Calculated properties

Q: What does r2SCAN+rVV10 give for initially bare tetragonal SrTiO3(001), SrO-ended, after replacing 5.0 O per nm² by S (1.21 nm² cell) (remark: from a provisional projection)?
A: The mean ICOHP of the intact back bonds to O before the modification (surface Sr bonded to 3 S of the added atoms) is -0.60 eV and the mean ICOHP of the intact back bonds to O after the modification (surface Sr bonded to 3 S of the added atoms) is -0.50 eV.